DFT results

free-standing HfO2 slab (parent phase: polar orthorhombic Pca21, orientation: (001), cation layers: 6), spontaneous polarization along c, positive termination gains 1 Cl⁻ and negative termination gains 1 H⁺, both per 26 Å² by r²SCAN+rVV10 (remark: not checked against measurements) -> in-plane surface stress τ in the direction of the 5.01 Å cell vector (positive in tension) 0.93 N/m, transverse surface stress (90° to the 5.01 Å cell axis, tensile > 0) -1.71 N/m, absolute value of the shear surface stress τxy with x parallel to the 5.01 Å lattice vector 1.08 N/m